Si dangling-bond site (neighbours: two C, one O) near the SiO<sub>2</sub>-on-3C-SiC(001) interface, 0.8 Å into the 3C-SiC from interface 1, Fermi level at the VBM of 3C-SiC, against H2 molecules; HISS (remark: one site in one model; not checked against measurements); ΔE<sub>f</sub> (q = +1) from the H-terminated site -0.71 eV; ΔE<sub>f</sub> (q = 0) from the H-terminated site 1.29 eV; ΔE<sub>f</sub> (q = -1) from the H-terminated site 4.43 eV